Calculated properties

## BaLa$_{2}$Ti$_{3}$O$_{10}$ (P2$_{1}$/m)
r²SCAN results
volume: 13.3 Å³/atom

## BaLa$_{5}$Sb$_{6}$ (C2/m)
r2SCAN+rVV10 results
volume: 36.0 Å³/atom